First-principles data

* FePd₁₂Bi₃ intermetallic (P4/mmm): r2SCAN + SOC MAE/V 0.12 MJ/m³, magnetocrystalline anisotropy energy 0.19 meV per magnetic atom
* potassium sodium neptunium oxide (K₂NaNp₂O₇) (Cmc2₁): r²SCAN Np–O nearest-neighbor distance 1.92 Å, Na–O nearest-neighbor distance 2.65 Å, K–O nearest-neighbor distance 2.66 Å
* Ba₄AsSe₂ (Cmcm): r2SCAN+rVV10 n(Se 4p) per atom summed over filled states 5.4, occupied Se 4p band center relative to the valence band maximum -3.44 eV
* BaPdAuGa₂ intermetallic (P4/nmm): r²SCAN electric field gradient Vzz at Au -4.19 ×10²¹ V/m², EFG asymmetry (Au) 0.00
* strontium monofluorophosphate (P2₁/c), at 600 K: r²SCAN median mean free path Λ of thermal energy carriers 4.3 nm, median relaxation time τ of the heat carriers 1.7 ps
* WAl₄ intermetallic (Cm): HSEsol magnetic moment 0.00 μB/atom
* Sc₅CoAu₂ intermetallic (Pbam): r²SCAN abs(CQ) for Au 384 MHz, highest NQR transition frequency for Au 196 MHz
* Ag₂CdGeTe₃Se (Cm), Sb_Ge: HSE E(+1/0) - E_VBM 0.49 eV, donor ionization energy (+1/0) 0.14 eV
* TlFeVS3 (P21/m): r2SCAN shifted to the HSE06 gap refractive index n at 12° from [100] (λ = 589 nm) 3.00, refractive index at 589 nm at 12° to the c axis 3.90, real part of the refractive index for E ∥ b at 589 nm 3.84
* film of Ge₄As₂Te₇(0001) on YScO₃(110): r2SCAN+rVV10 with HSE06 band edges (remark: this method missed its lab check) CBO (Ge₄As₂Te₇ − YScO₃) -4.25 eV
* β-gallium sesquioxide (C2/m), (V_O–Hf_Ga) defect complex: PBE0 Eb ((Hf_Ga–V_O)⁺¹ formed from Hf_Ga⁺¹ + V_O⁰, isolated defects minus complex) -0.56 eV
* Ni₃Cu intermetallic (Cmmm): r2SCAN + SOC MAE/V 0.022 MJ/m³, magnetocrystalline anisotropy energy 0.0020 meV per magnetic atom
* strontium mercury iodide (Sr₂HgI₄) (R3̄m): r2SCAN+rVV10 abs(CQ) for Hg 9.92 MHz, highest NQR transition frequency for Hg 4.96 MHz
* WMo₃Te₂Se₆ (P3m1), electron carriers: HSE06 + SOC maximum power factor per unit relaxation time (PF/τ) at 300 K 9.1 ×10¹⁰ W/(m K² s), maximum power factor per unit relaxation time (PF/τ) at 600 K 28 ×10¹⁰ W/(m K² s), maximum power factor per unit relaxation time (PF/τ) at 900 K 46 ×10¹⁰ W/(m K² s)
* Mn₄AlSiC₂ (P6̄m2): r2SCAN + SOC MAE/V 0.51 MJ/m³, magnetocrystalline anisotropy energy 0.069 meV per magnetic atom
* NaBa₃RuIrO₉ (P6₃mc): r2SCAN + SOC MAE/V 1.46 MJ/m³, magnetocrystalline anisotropy energy 0.99 meV per magnetic atom